{"formula": "alpha-Ta2C", "case": "P = 9 GPa", "xc": "rSCAN", "remark": "doubtful", "Fermi velocity averaged over the Fermi surface [10⁵ m/s]": 4.597}